Computed values

## Sr3Ta2O8 (C2/c)
r²SCAN results
energy spacing of the two uppermost valence bands: 0.02 eV

## Sc4Co3Cu (P4/mmm)
r²SCAN results
C11: 177 GPa
C12: 53.2 GPa
C13: 64.9 GPa
C33: 167 GPa
C44: 55.2 GPa
C66: 56.6 GPa

## Rb2NpO2F4 (C2/m)
r2SCAN+U results
hull distance: 0.0 meV/atom
crystal density: 5.33 g/cm³

## V12CoGe3 (Pmmm)
r²SCAN results
magnetic moment per atom: 0.0 μ_B/atom

## sodium sulfite (P-3)
r²SCAN results
hull distance: 69 meV/atom
cohesive energy per atom: 4.08 eV/atom
crystal density: 2.69 g/cm³
experiment: cohesive energy 2364 kJ/mol (298 K), density 2.633 g/cm³ (288 K)

## NaAcMo2O8 (I-4)
r²SCAN results
calculated minimum direct band gap: 4.11 eV
calculated band gap with SOC: 4.09 eV

## YFeCuGe2 (I-4m2)
r²SCAN results
average volume of yttrium atoms by Bader partitioning: 15.7 Å³
average volume of iron atoms by Bader partitioning: 13.9 Å³
average volume of copper atoms by Bader partitioning: 14.2 Å³
average volume of germanium atoms by Bader partitioning: 20.1 Å³

## Pr2Ni5B4 (C2/m)
r²SCAN results
average volume of praseodymium atoms by Bader partitioning: 18.6 Å³
average volume of nickel atoms by Bader partitioning: 12.9 Å³
average volume of boron atoms by Bader partitioning: 8.8 Å³

## NbPdAl (Cmcm)
r²SCAN results
abs. cross section per particle volume (small sphere in water, 400–700 nm): 15 μm²/μm³
abs. cross section per particle volume (small sphere in water, 700–1350 nm): 4.8 μm²/μm³

## GdZnTl (P63/mmc)
r²SCAN results
abs. cross section per particle volume (small sphere in water, 400–700 nm): 15 μm²/μm³
abs. cross section per particle volume (small sphere in water, 700–1350 nm): 5.0 μm²/μm³

## CaLa3Ag4 (P4/mmm)
r²SCAN results
rigidity modulus: 18.9 GPa
Young's modulus E: 50.4 GPa
Poisson's ratio: 0.34
crystal density: 6.81 g/cm³
bulk modulus under hydrostatic loading: 51.5 GPa
Ranganathan–Ostoja-Starzewski anisotropy index: 0.20

## mercury (Cmmm)
HSE results
calculated band gap Eg: 0.0 eV
experiment: Hg (solid): band gap 0 eV (a metal, no gap)